Computed values

Task: estimate the rVV10 result for Ti2TeSe6 (space group C2/m).
Answer: lowest optical phonon at the zone centre (negative if imaginary) -122.8 cm⁻¹

Task: estimate the HSE result for MgPbSnSe3 (space group P3m1).
Answer: calculated widest gap near the Fermi level 0.557 eV and calculated gap between filled and empty levels 0.557 eV

Task: estimate the rev-vdW-DF2 result for a neutral S vacancy (site 3 of 5) in Hf2SnS5Te (space group P3m1) (36-atom cell).
Answer: density of states within about 0.4 eV of the Fermi level 0.262 states/eV per atom

Task: estimate the r²SCAN result for a neutral Ag vacancy (site 2 of 2) in RhPd12Ag3 (space group P4/mmm) (32-atom cell).
Answer: mean outward shift of the defect site's first shell of neighbours -0.050 Å and largest shift of a host atom 0.085 Å

Q: What does r²SCAN give for a neutral vacant Ag site (Va_{Ag}) (site 3 of 3) in Sr2Ag4ZnSn3 (space group P-4m2) (calculated in a cell of 30 atoms)?
A: The mean outward shift of the defect site's first shell of neighbours is -0.282 Å and the largest shift of a host atom is 0.489 Å.

Q: What does HSE give for neutral C at an interstitial site (C_{i}) in Ca3HfPd4 (space group P4/mmm) (32-atom supercell, referenced to the pure elements) (remark: doubtful: it includes the strain energy of another functional's geometry)?
A: The formation energy is 0.36 eV.

Q: What does HISS give for a (100) slab of SrTcO3 (space group C2/m) (12.2-Å-thick slab)?
A: The calculated band gap is 2.22 eV.

Q: What does HSE give for Al5Ga3P4As4 (space group Cm)?
A: The formation energy is -0.36 eV per atom.

Task: estimate the LDA result for a Br-on-S substitution (Br_{S}) (site 2 of 6) in a sheet of W4MoS6Te4 (substitution level 1/18) (remark: doubtful).
Answer: work function 3.92 eV

Q: What does PET-OMat-S (machine-learned potential) give for Fe4CoPdNi2 (space group I4mm)?
A: The elastic constant C44 is 106.6 GPa, the Poisson's ratio (Hill average) is 0.315, the longitudinal speed of sound in a polycrystal is 5.350 km/s, the transverse speed of sound in a polycrystal is 2.783 km/s and the elastic Debye temperature is 406.2 K.

Task: estimate the r²SCAN result for Li2FeBr4 (space group Cmmm).
Answer: largest spin moment on one atom 3.626 μB

Task: estimate the HSE result for a Mo-on-Al substitution (Mo_{Al}) (next to 6 Al and 8 Ru) in Ru2Al3 (space group I4/mmm) (substitution level 1/15) (remark: doubtful: it includes the strain energy of another functional's geometry).
Answer: substitution energy 1.18 eV

Q: What does r²SCAN give for a neutral vacant Br site (Va_{Br}) in Ba2AuO2Br (space group R-3m) (calculated in a cell of 24 atoms)?
A: The net spin moment of the cell is 1 μB and the largest spin moment on one atom is 0.013 μB.

Q: What does BLYP give for a Li-on-Ni substitution (Li_{Ni}) (site 3 of 3) in FeNi6 (space group I4/mmm) (with 16.7% lithium)?
A: The density of states within about 0.4 eV of the Fermi level is 1.137 states/eV per atom, the spin polarisation near the Fermi level is -49.79 %, the net spin moment of the cell is 5.186 μB and the largest spin moment on one atom is 2.531 μB.

Task: estimate the PET-OMAD-S (machine-learned potential) result for a Si-on-Al substitution (Si_{Al}) (site 1 of 2) in Ga2AlP3 (space group Pm) (substitution level 1/4).
Answer: substitution energy 0.82 eV

Task: estimate the GW (G0W0@r²SCAN) result for H3CdSeBr3 (space group P1).
Answer: calculated band gap 4.53 eV